Simulation summary

formula; space group; functional; result
Na2MgHfTe4; P2/m; r2SCAN+rVV10; "minimum hafnium–tellurium bond distance d_min 2.89 Å; minimum magnesium–tellurium bond distance d_min 2.94 Å; minimum sodium–tellurium bond distance d_min 3.14 Å"
FeCH3PO3·H2O; P21, #4; r2SCAN+rVV10; "minimum hydrogen–oxygen bond distance d_min 0.97 Å; minimum hydrogen–carbon bond distance d_min 1.09 Å; minimum phosphorus–oxygen bond distance d_min 1.51 Å; minimum iron–oxygen bond distance d_min 2.00 Å"
Rb4NpPu3O12; I4/mmm, #139; r2SCAN+U; "minimum neptunium–oxygen bond distance d_min 2.07 Å; minimum plutonium–oxygen bond distance d_min 2.08 Å; minimum rubidium–oxygen bond distance d_min 3.05 Å"
C14H10MnN6O4; Cc, #9; r2SCAN+rVV10; "minimum nitrogen–hydrogen bond distance d_min 1.04 Å; minimum carbon–hydrogen bond distance d_min 1.08 Å; minimum carbon–oxygen bond distance d_min 1.24 Å; dNN(N–N) 1.31 Å; minimum carbon–nitrogen bond distance d_min 1.36 Å; minimum manganese–nitrogen bond distance d_min 2.18 Å"
MnW3(PO4)6; R3, #146; r2SCAN+U; "minimum phosphorus–oxygen bond distance d_min 1.47 Å; minimum tungsten–oxygen bond distance d_min 1.89 Å; minimum manganese–oxygen bond distance d_min 2.11 Å"
IrPtBi6; C2/m, #12; r2SCAN+rVV10; "minimum iridium–bismuth bond distance d_min 2.72 Å; minimum platinum–bismuth bond distance d_min 2.76 Å"
MgInGa4; Immm, #71; r2SCAN meta-GGA; "dNN(Ga–Ga) 2.57 Å; minimum magnesium–gallium bond distance d_min 2.89 Å; minimum indium–gallium bond distance d_min 2.94 Å"
Ca2Pd7P4; Pmn21; r2SCAN meta-GGA; "minimum palladium–phosphorus bond distance d_min 2.28 Å; minimum calcium–phosphorus bond distance d_min 2.97 Å"
FrZn2F6; P-31m, #162; r2SCAN meta-GGA; "minimum zinc–fluorine bond distance d_min 1.98 Å; minimum francium–fluorine bond distance d_min 3.06 Å"
Ba2Pd2Pt; Immm, #71; r2SCAN meta-GGA; "minimum palladium–platinum bond distance d_min 2.78 Å; minimum barium–palladium bond distance d_min 3.18 Å"
Rb3TaPoSe3; R3m, #160; r2SCAN+rVV10; "minimum tantalum–selenium bond distance d_min 2.39 Å; minimum tantalum–polonium bond distance d_min 2.76 Å; minimum rubidium–selenium bond distance d_min 3.46 Å"
K2NdPmS4; P2/m; r2SCAN+rVV10; "minimum promethium–sulfur bond distance d_min 2.84 Å; minimum neodymium–sulfur bond distance d_min 2.85 Å; minimum potassium–sulfur bond distance d_min 3.19 Å"
FeH3; Pm-3m, #221; r2SCAN meta-GGA; minimum iron–hydrogen bond distance d_min 1.88 Å
TlNiS; P21/c, #14; r2SCAN+rVV10; "minimum nickel–sulfur bond distance d_min 2.13 Å; minimum thallium–nickel bond distance d_min 2.73 Å"
Co3O2F4; C2/m; r2SCAN+U; "minimum cobalt–oxygen bond distance d_min 1.73 Å; minimum cobalt–fluorine bond distance d_min 1.96 Å"
Fe2CoRh6; Fmmm, #69; r2SCAN meta-GGA; "minimum iron–rhodium bond distance d_min 2.56 Å; minimum cobalt–rhodium bond distance d_min 2.60 Å"